Computed values

Formula & System & Theory & Remark & Mean Sn-p state energy in the valence band, E − E_VBM [eV] & Bottom of the Sn p level in the valence band (above the valence band edge) [eV] & tin p band top in the valence band above the valence band edge [eV] & Sn p-level occupancy in the valence band [%] & Share on Sn of the Sn p level in the valence band [%] \\
\hline
tin-doped diamond (Fd-3m, 1.56% of C sites substituted, 2.8×10²¹ cm⁻³) & periodic charge-neutral doping, pristine r2SCAN lattice constants, SOC not included & LAK on r²SCAN geometries & not checked against measurements & -0.91 & -1.32 & -0.47 & 100 & 27 \\